Simulation summary

As measured, LaB6 (Pm-3m) has a Young's modulus of 400 GPa, a C11 of 453.3 GPa (single crystal, 300 K, sound velocity), a C12 of 18.2 GPa (single crystal, 300 K, sound velocity) and a C44 of 84 GPa (single crystal, 200 K, ultrasonic). We ran AM05 on LaB6 in Pm-3m and found that its density of states within about 0.2 eV of the Fermi level is 0.128 states/eV per atom, its shear modulus (Hill average) is 133.7 GPa, its Young's modulus (Hill average) is 321.4 GPa, its elastic constant C11 is 489.1 GPa, its elastic constant C12 is 25.45 GPa and its elastic constant C44 is 90.88 GPa.

When rhombohedral FNiV in R3m, #160 (-2.25% biaxial strain parallel to (0001), zero out-of-plane strain) is calculated with DFT-LDA, the density of states within about 0.2 eV of the Fermi level is 0.928 states/eV per atom and the mean Fermi velocity is 2.710 10⁵ m/s.

When orthorhombic B4GeZn in Pmmm, #47 is calculated with DFT (PBE), the density of states within about 0.2 eV of the Fermi level is 0.209 states/eV per atom.

When monoclinic BaS4Sc2Zr in C2/m, #12 is calculated with WC, the density of states within about 0.2 eV of the Fermi level is 0.403 states/eV per atom.

We ran DFT (PBE) on orthorhombic CoGe2Ni in Pmn2_1, #31 and found that its density of states within about 0.2 eV of the Fermi level is 0.358 states/eV per atom.

When SrSc2NbO6 in R32 is calculated with DFT (PBEsol), the density of states within about 0.2 eV of the Fermi level is 0.471 states/eV per atom.

We ran DFT (PBE) on tetragonal HfSe4Sn in P-4m2, #115 (at 1 GPa) and found that its density of states within about 0.2 eV of the Fermi level is 0.208 states/eV per atom.

We ran AM05 on hexagonal Co4InTl in P-6m2, #187 and found that its density of states within about 0.2 eV of the Fermi level is 1.814 states/eV per atom, its spin polarisation near the Fermi level is -67.57 % and its largest spin moment on one atom is 1.355 μB.

We ran r2SCAN+rVV10 on cubic AlO3V in Pm-3m, #221 and found that its density of states within about 0.2 eV of the Fermi level is 0.431 states/eV per atom, its spin polarisation near the Fermi level is 100 % and its largest spin moment on one atom is 2.178 μB.

When rhombohedral Au3Co3Sn2 in R-3m, #166 is calculated with DFT (PBEsol), the density of states within about 0.2 eV of the Fermi level is 0.900 states/eV per atom, the spin polarisation near the Fermi level is -55.33 % and the largest spin moment on one atom is 1.676 μB.

We ran DFT (PBEsol) on hexagonal MoNbPt6 in P-6m2, #187 (+2% strain along the [0001] axis, no transverse cell relaxation) and found that its density of states within about 0.2 eV of the Fermi level is 0.564 states/eV per atom, its energy relative to the unstrained cell is 7.861 meV/atom and its uniaxial stress, positive in tension is 8.468 GPa.

When AuAg in P-6m2 is calculated with DFT (PBEsol), the density of states within about 0.2 eV of the Fermi level is 0.299 states/eV per atom.